Calculated properties

compound & symmetry & case & functional & remark & result \\
\hline
GaInPAs & #17 & $\mathrm{Sb_{As}}$, on 1 of 8 sublattice sites & optB88-vdW & doubtful: it includes the strain energy of another functional's geometry & substitutional energy 0.56 eV \\
CaBaF$_2$(10$\bar{1}$0) & #166 & film 3.8 angstroms in thickness & PBEsol & - & γ$_{surf}$ 0.47 J/m2 \\
rocksalt NpTe(110) & - & film 8.6 angstroms in thickness & r2SCAN & - & D(E) averaged from about 0.2 eV below to about 0.2 eV above E$_F$ 0.720 states/eV per atom; spin polarization near E$_F$ 49.70 %; largest single-site spin moment (m$_{max}$) 4.363 μ_B \\
Ti$_2$YS$_4$I(101) & #123 & film 8.3 angstroms in thickness & LDA & doubtful: the cells may differ in a second way, such as a distortion that only some of them made, so their differences needn't come from the stated change & D(E) averaged from about 0.2 eV below to about 0.2 eV above E$_F$ 0.589 states/eV per atom \\
Zn$_2$Hg$_2$Cd$_3$S$_7$ & #160 & - & GAM & doubtful: it includes the strain energy of another functional's geometry & formation enthalpy -0.37 eV atom⁻¹ \\
UCu$_{2}$P$_{2}$ & P-3m1 & (11-20) slab, t$_{film}$ = 7.7 Å & r2SCAN & doubtful & vacuum work function 3.88 eV \\
MgTe(100) & #136 & film 11.6 angstroms in thickness & HSE06 & - & E$_{vac}$ − E$_{VBM}$ 6.68 eV \\
Al$_6$Ga$_2$Sr & #123 & $\mathrm{Al_{Ga}}$ (q = 0), 36-site supercell & LDA & - & D(E) averaged from about 0.4 eV below to about 0.4 eV above E$_F$ 0.420 states/eV per atom \\
Ca2Pd & P31m & Zn substituting for Pd (site 2 of 2), 1 in 9 & HSE06 & - & substitutional energy 1.29 eV \\
Pd$_2$ScMg$_2$(10$\bar{1}$1) & #164 & film 12.7 angstroms in thickness & BLYP & - & D(E) averaged from about 0.2 eV below to about 0.2 eV above E$_F$ 0.584 states/eV per atom \\
AlFe$_2$Si & #123 & $\mathrm{Mn_{Fe}}$, on 1 of 16 sublattice sites & r2SCAN & doubtful & unit cell dimension a 2.788 Å; c-axis length 5.603 Å; mean dopant–neighbour distance over the 14 closest atoms 2.606 Å; relative change in mean atomic volume 1.139 % \\
AlGaInSb$_3$ & #6 & $\mathrm{V_{In}}$ (q = 0) (site 1 of 2), pure-element reservoirs, 48-atom supercell & r2SCAN+rVV10 & doubtful & defect formation energy 2.02 eV \\
Al$_5$Co$_4$Mn(110) & #123 & film 6.0 angstroms in thickness & r2SCAN & doubtful & vacuum work function 4.81 eV \\
Zn4Mg4TeSSe6 & Cm, monoclinic & - & r2SCAN & doubtful: it includes the strain energy of another functional's geometry & mixing energy relative to Mg$_2$Zn$_2$SSe$_3$ and Mg$_2$Zn$_2$TeSe$_3$ in the R3m structure -0.843 meV/atom \\
Sc$_4$STe$_5$ & #2 & $\mathrm{As_{Te}}$ (site 1 of 3), on 1 of 15 sublattice sites & PBEsol & - & substitutional energy 0.74 eV \\
Al$_4$PtCo$_2$ & #12 & - & PET-OMat-S (machine-learned potential) & doubtful & mixing energy relative to Pt$_3$Al$_4$ and Co$_3$Al$_4$ in the R$\bar{3}$m structure 20.23 meV/atom \\
Ir$_4$TiLa$_2$Ge$_3$ & #21 & $\mathrm{Co_{Ir}}$ (site 1 of 3), on 1 of 12 sublattice sites & TM & - & D(E) averaged from about 0.4 eV below to about 0.4 eV above E$_F$ 0.688 states/eV per atom \\
pyrite-type ZnSe2 & Pa-3 & - & PBEsol & - & largest normal-mode wavenumber at the simulation cell's Brillouin-zone center 263.1 1/cm \\
ZnPtTi$_4$ & #123 & - & SevenNet-l3i5 (machine-learned potential) & - & volume 16.3 A^3/atom \\
Pt3Al & I4/mcm & Pb substituting for Al, 1 in 8 & PBEsol & - & substitutional energy 2.77 eV \\
Ni$_5$Fe$_4$Mn(110) & #83 & film 3.9 angstroms in thickness & PBEsol+SOC & - & magnetic moment 1.83 Bohr magnetons per atom \\
Al$_6$InSb$_7$ & #160 & $\mathrm{V_{Sb}}$ (q = 0) (site 1 of 7), 42-site supercell & HSE06 & doubtful & net μ$_{spin}$ per cell 0.000 μ_B; largest single-site spin moment (m$_{max}$) 0.000 μ_B \\
Cu$_4$La$_2$CaSi$_4$ & #71 & $\mathrm{La_{Cu}}$ (q = 0) (4-fold site), 33-site supercell & r2SCAN+SOC & - & D(E) averaged from about 0.4 eV below to about 0.4 eV above E$_F$ 0.443 states/eV per atom \\
In$_2$TaTi$_3$(10$\bar{1}$0) & #164 & film 12.1 angstroms in thickness & r2SCAN+SOC & - & D(E) averaged from about 0.2 eV below to about 0.2 eV above E$_F$ 0.958 states/eV per atom \\